Computed values

## BeCd3Te4 (Amm2)
r2SCAN results
remark: without LO-TO splitting
top zone-centre optical mode: 393 1/cm

## Y3InN (Pm-3m), +2.25% biaxial strain parallel to (001)
r2SCAN results
remark: without LO-TO splitting
top zone-centre optical mode: 422 1/cm

## Zn2ScPd3 (P4/mmm)
PET-OMAD-S (machine-learned potential) results
remark: without LO-TO splitting
top zone-centre optical mode: 262 1/cm

## D022 NbGa3, uniaxial strain ε = +0.8% along [001]
HSE06 results
remark: without LO-TO splitting
top zone-centre optical mode: 250 1/cm